At the r²SCAN+rVV10 level, an Er (0001) [P6_3/mmc]/TiSi2 (001) [Fddd] junction shows a work of separation (WoS) of 3.11 J m-2, a minimum distance across the interface d_min of 2.69 Å and a Φ(Er) − Φ(TiSi2) of -0.272 eV.
At the r²SCAN+rVV10 level, I4/mcm Pt3Ge(101) on P42/mnm SnO2(101) shows a minimum distance across the interface d_min of 1.84 Å and an interfacial dipole energy of -0.985 eV.
According to r2SCAN meta-GGA, L12 erbium trialuminide has a volume of 18.6 Å^3/atom.
At the r²SCAN+rVV10 level, a KLaO2 (10-14) [R-3m]/SnO (001) [P4/nmm] junction shows a work of separation (WoS) of 0.293 J m-2, a minimum distance across the interface d_min of 3.65 Å and an interfacial dipole energy of -0.335 eV.